First-principles data

compound & space group & case & functional & result \\
\hline
VCu$_{2}$ & - & film, in (101) orientation,, parent-cubic {331} orientation, thickness of about 10 Å, with replacement of the outermost copper by silver & GGA-PBEsol & density of states within about 0.2 eV of the Fermi energy 0.922 states/eV per atom; DOS spin polarization near E$_{F}$ 0.14 %; maximum local spin moment 0.394 μ_B \\
tetragonal Zr$_{2}$Co$_{2}$Sn & P4/mbm, #127 & (101)-oriented surface, film 11.9 angstroms in thickness & r²SCAN+rVV10 & density of states within about 0.2 eV of the Fermi energy 0.796 states/eV per atom \\
ScTe & P4/nmm & (110) surface, 5.6 Å film & BEEF-vdW & density of states within about 0.2 eV of the Fermi energy 0.758 states/eV per atom \\
tetragonal Pd$_{3}$Te & I$\bar{4}$, #82 & (110)-oriented surface, film 14.4 angstroms in thickness & GGA-PBEsol & density of states within about 0.2 eV of the Fermi energy 0.447 states/eV per atom \\